HfBeSi [P63/mmc] was studied in DFT-PBEsol, where its density equals 8.65 g/cm³ and its states at Fermi level equals 0.13 per eV per atom.
Within linear response in PBEsol, MoGaGe [Fdd2] is found to have an electron-phonon coupling λ of 0.36.
lead(II) iodide (PbI$_2$) [#194] (carriers: holes) was studied in a calculation of masses (PBEsol's bands fitted to HSE06's, with spin-orbit coupling), where its mean hole mass in HSE06 equals 0.93 mₑ, its hole mass in HSE06, in the lightest direction equals 0.73 mₑ, its hole mass in HSE06, in the heaviest direction equals 1.07 mₑ, its density-of-states mass of the holes in HSE06 equals 0.81 mₑ, its assured density-of-states mass of the holes in HSE06 equals 0.81 mₑ and its complexity factor of the holes in HSE06 equals 0.80.
Hg$_{16}$Pb$_7$Se$_5$ [#123] was studied in DFT-r2SCAN, where its energy of formation equals -0.2 eV per atom.
Within DFT-HSE06, NaZr$_2$N$_3$ [#8] is found to have a theoretical least direct gap of 2.26 eV.
ZnGaSnP$_3$ [#9] was studied in a calculation of effective masses (r²SCAN on HSE06's structure, without spin-orbit coupling), where its hole mass in the lightest direction equals 0.21 mₑ, its hole mass in the heaviest direction equals 1.04 mₑ, its holes' distance to the next band at their edge equals 0.04 eV, its electrons' least distance to the next band, among the states near their edge equals 0.05 eV, its holes' least distance to the next band, among the states near their edge equals 0.03 eV and its mean mass of the heavier carrier in r2SCAN equals 0.41 mₑ.
Within r²SCAN+rVV10, from the optical spectrum, RbAuC$_4$ [#69] is found to have a plasma energy of the free electrons of 3.63 eV.
Within DFT-PBE, LaTh$_3$C$_3$N [#221] is found to have a volume of 19 Å³ per atom.
In experiments on NbSi2 (P6222), the linear thermal expansion coefficient is 11.7 10⁻⁶/K (273 to 1473 K). Within PBEsol, fully quasi-harmonic, C40 niobium disilicide is found to have a mean linear thermal expansion at 300 K in the full quasi-harmonic approximation by PBEsol of 7.3 10⁻⁶/K.
Within r²SCAN+rVV10, Na$_3$VO$_3$S [#161] is found to have a density of 2.66 g/cm³, an energy above competing phases of -12 meV/atom and a cohesive energy of 4.61 eV/atom.
SrAl$_2$ThO$_6$ [#155] was studied in DFT-r2SCAN, where its theoretical least direct gap equals 5.00 eV.
TiSF [#59] was studied in rev-vdW-DF2, where its density equals 3.40 g/cm³, its energy above competing phases equals 107 meV/atom and its states at Fermi level equals 0.41 per eV per atom.